Calculated properties

| Compound | Case | Method | Remark | Result |
|---|---|---|---|---|
| surface reaction SiIN(C(CH₃)(NCH(CH₃)₂))(CH(CH₃)₂)(ads) → iPr-amd(ads) + SiI(ads) on CoSi₂(111) with Si termination | iPr-amd: N,N'-diisopropylacetamidinate | RPBE//rev-vdW-DF2 | not checked against measurements | reaction energy with each species adsorbed separately 0.07 eV |
| layered hexagonal (held flat) AlN with Ca on 8.33% of the cation sites and V on 4.17% of the cation sites | stress-free, one quasi-random Al42Ca4V2N48 cell | DFT (LDA) | not checked against measurements | ΔE relative to wurtzite 142.7 meV per formula unit |